Calculated properties

compound  system  functional  remark  highest temperature of the ALD window (scanned from 50 to 400 °C) [°C]
thermal atomic layer deposition of Ru on Ru(10$\bar{1}$1) using Ru(EtCp)2 and O$_{2}$  doses: 10 Pa for 2 s then 100 Pa for 10 s, with 5 s purges  a mean-field microkinetic model on rev-vdW-DF2 (worse than guessing on published processes)  this model missed its lab check; the model has no sink for the precursor's carbon, so any that stays limits growth; no sign that the precursor is stable; saturation is unsure, as dense layers rebuild the surface; rests on which adsorbates are assumed to crowd each other; the precursor may go on decomposing, so the real window may end far lower; the film may be impure  400